compound  symmetry  system  functional  phosphorus–manganese bond distance in the defect center [Å]  net μ_spin [μ_B]
wurtzite GaN  P6₃mc  Mn_Ga–P_N pair, q = 0, C3v  r²SCAN  2.213  4